## Fe3Ni2 (P4/mmm), +1.6% uniaxial strain along [100], other dimensions held
EAM (force field) results
energy difference ΔE with respect to the unstrained lattice: 2.934 meV/atom
axial stress under uniaxial loading (tensile positive): 5.232 GPa

## ScVTa2O8 (P2), -3% biaxial strain in the (001) plane
PET-OMat-S (machine-learned potential) results
energy difference ΔE with respect to the unstrained lattice: 21.82 meV/atom
average of the two in-plane principal stresses (tension taken as positive): -10.29 GPa

## inverse Heusler Fe<sub>2</sub>CoGe, +1% uniaxial strain along [001]
r2SCAN meta-GGA results
remark: doubtful: the reference from which the result counts may be unsound
energy difference ΔE with respect to the unstrained lattice: -0.721 meV/atom

## ZrPd<sub>2</sub>Cu (No. 139), -3% biaxial strain in the (110) plane
EAM (force field) results
remark: doubtful: it relaxed to a cell whose proportions differ from the given one's by over 8%
energy difference ΔE with respect to the unstrained lattice: 22.66 meV/atom
average of the two in-plane principal stresses (tension taken as positive): -7.530 GPa

## Cd4SeTeS2 (Amm2), +1.6% biaxial strain in the (100) plane, other dimensions held
r2SCAN meta-GGA results
energy difference ΔE with respect to the unstrained lattice: 4.474 meV/atom
average of the two in-plane principal stresses (tension taken as positive): 1.767 GPa

## Hf<sub>2</sub>VIn (No. 123), +0.5% biaxial strain in the (001) plane
MACE-MPA-0 (machine-learned potential) results
energy difference ΔE with respect to the unstrained lattice: 0.442 meV/atom
average of the two in-plane principal stresses (tension taken as positive): 0.710 GPa

## indium monobromide (No. 63), -1.5% biaxial strain in the (010) plane
DFT (PBEsol) results
energy difference ΔE with respect to the unstrained lattice: 2.344 meV/atom
average of the two in-plane principal stresses (tension taken as positive): -0.693 GPa

## Sn3Ge2Si7 (P3m1), -1% biaxial strain in the (11-20) plane
r2SCAN meta-GGA results
energy difference ΔE with respect to the unstrained lattice: 2.544 meV/atom
average of the two in-plane principal stresses (tension taken as positive): -1.716 GPa